Simulation summary

rev-vdW-DF2 gives AlAgIrMg (F4̄3m, #216) a bulk modulus B_0 of 137 GPa.

DFT-HSE06 gives ZnCu₂CdBa (I4̄m2, #119) a bulk modulus B_0 of 43 GPa.